At the r2SCAN+rVV10 level, a shorted capacitor of tetragonal (P4mm) PbTiO₃ (001) on SrO-ended SrRuO₃(001) and under SrO-ended SrVO₃(001) (17 cation planes thick, ending in TiO2, cubic perovskite SrRuO3 and cubic perovskite SrVO3 strained to fit the film, abrupt single-domain model, polarized away from the top interface, reached by spontaneous reversal from the opposite polarity, planes counted from the interface that the polarization points away from) (remark: not checked against measurements) shows a mean cation Bader charge in cation plane 13 of 2.31 e, a mean cation Bader charge in cation plane 14 of 1.44 e, a mean cation Bader charge in cation plane 15 of 2.31 e, a mean cation Bader charge in cation plane 16 of 1.43 e and a mean cation Bader charge in cation plane 17 of 2.28 e.